First-principles data

Formula & System & Theory & Remark & Result \\
\hline
α-cristobalite SiO2(101) with 4.9 single silanols per nm² & etch step (*NH)3SiF + HF(g) → (*NH)2SiF2 + *NH2 (HF breaking the Si-N back bond; NH in place of three of the site's O neighbours), 1.63 nm² cell & transition-state theory on ωB97M-V//r2SCAN+rVV10 with a CCSD(T) cluster correction & r2SCAN+rVV10 missed its lab check on barriers & common logarithm of the reaction frequency per free site in s⁻¹ at 25 °C, gas supplied at 1 Torr -8.8; common logarithm of the reaction frequency per free site in s⁻¹ at 250 °C, gas supplied at 1 Torr -4.1; common logarithm of the reaction frequency per free site in s⁻¹ at 600 °C, gas supplied at 1 Torr -1.6; base-10 logarithm of the forward rate constant in s⁻¹ at 25 °C, with the adsorbed state as the initial state -8.5; base-10 logarithm of the forward rate constant in s⁻¹ at 250 °C, with the adsorbed state as the initial state 0.3; base-10 logarithm of the forward rate constant in s⁻¹ at 600 °C, with the adsorbed state as the initial state 4.9 \\
clean Si(001)-2×1 & reaction GeH4(g) → GeH3* + H* (dissociative adsorption; GeH3 goes to the Ge atom and H to the Si atom) at neighbouring atoms of two dimers in one row (bare Si and bare Ge), 2.36 nm² cell & transition-state theory on HSE06-D3(BJ)//r2SCAN+rVV10 & r2SCAN+rVV10 missed its lab check on barriers; a state with two lone dangling bonds may have a lower, spin-polarized form & log10 of the number of barrier crossings per second per free site from the gas at 1 Torr, 400 °C 2.2; log10 of the number of barrier crossings per second per free site from the gas at 1 Torr, 600 °C 2.4; log10 of the number of barrier crossings per second per free site from the gas at 1 Torr, 800 °C 2.6; log10 of the number of barrier crossings per second per free site from the gas at 1 Torr, 1000 °C 2.7; base-10 logarithm of the rate constant (s⁻¹) at 400 °C, with the adsorbed state as the initial state 8.0; base-10 logarithm of the rate constant (s⁻¹) at 600 °C, with the adsorbed state as the initial state 9.0 \\